Calculated properties

trigonal RbSc3Zr2N6 (P-3m1, No. 164) by r2SCAN => density ρ 5.16 g/cm3, decomposition energy (negative if stable) 9 meV per atom, cohesive energy 6.24 eV per atom
hexagonal ZrWC2 (P63/mmc, No. 194) by r2SCAN => density ρ 10.88 g/cm3, decomposition energy (negative if stable) 25 meV per atom, cohesive energy 7.79 eV per atom, Fermi-level density of states 0.03 per eV per atom
monoclinic Al2Te5 (C2/m, No. 12) by r2SCAN+rVV10 => density ρ 5.05 g/cm3, decomposition energy (negative if stable) -8 meV per atom, cohesive energy 3.24 eV per atom
rhombohedral LuYSeS (R3m, No. 160) by PBEsol => density ρ 7.42 g/cm3, decomposition energy (negative if stable) -15 meV per atom, Fermi-level density of states 0.17 per eV per atom
rhombohedral CoGaAs (R-3m, No. 166) by PBEsol => density ρ 7.69 g/cm3, decomposition energy (negative if stable) 104 meV per atom, Fermi-level density of states 0.48 per eV per atom
tetragonal TiNbCN (P4/mmm, No. 123) by r2SCAN => density ρ 6.63 g/cm3, decomposition energy (negative if stable) 67 meV per atom, cohesive energy 7.10 eV per atom, Fermi-level density of states 0.38 per eV per atom
orthorhombic Rb3VOSe3 (Pnma, No. 62) by r2SCAN+rVV10 => density ρ 3.85 g/cm3, decomposition energy (negative if stable) 1 meV per atom, cohesive energy 3.87 eV per atom
tetragonal Na8Ag3Cd (P422, No. 89) by r2SCAN+rVV10 => density ρ 3.18 g/cm3, decomposition energy (negative if stable) 43 meV per atom, cohesive energy 1.65 eV per atom, Fermi-level density of states 0.34 per eV per atom
trigonal Mg2Al7 (P-31m, No. 162) by r2SCAN => density ρ 2.54 g/cm3, decomposition energy (negative if stable) 38 meV per atom, cohesive energy 3.14 eV per atom, Fermi-level density of states 0.38 per eV per atom
Ag4Au9 (Fm-3m) by r2SCAN => density ρ 15.76 g/cm3, decomposition energy (negative if stable) 27 meV per atom, cohesive energy 3.26 eV per atom, Fermi-level density of states 0.27 per eV per atom
trigonal Y5Bi18IrO36 (P-3, No. 147) by r2SCAN => density ρ 8.10 g/cm3, decomposition energy (negative if stable) 85 meV per atom, cohesive energy 4.59 eV per atom
CaPt4P6 (R-3) by r2SCAN => density ρ 8.90 g/cm3, decomposition energy (negative if stable) 6 meV per atom, cohesive energy 5.03 eV per atom
monoclinic Ti6O11 (C2/m, No. 12) by r2SCAN => density ρ 3.50 g/cm3, decomposition energy (negative if stable) 82 meV per atom, cohesive energy 6.70 eV per atom, Fermi-level density of states 0.26 per eV per atom [experimental value: Ti6O11 (P-1): cohesive energy 6.5652 eV per atom (0 K)]
BeSnAsP (Cc) by r2SCAN => density ρ 4.61 g/cm3, decomposition energy (negative if stable) 5 meV per atom, cohesive energy 3.60 eV per atom
tetragonal CuMg4O5 (I4/mmm, No. 139) by r2SCAN => density ρ 4.30 g/cm3, decomposition energy (negative if stable) 38 meV per atom, cohesive energy 4.99 eV per atom, Fermi-level density of states 0.09 per eV per atom
orthorhombic Na2SiO3 (Cmc21, No. 36) by PBEsol => density ρ 2.62 g/cm3, decomposition energy (negative if stable) -45 meV per atom [experimental value: density 2.61 g/cm³ (298 K)]